YHfNi (P4/nmm) | GGA-PBEsol | mean atomic volume: 20.9 Å³ per atom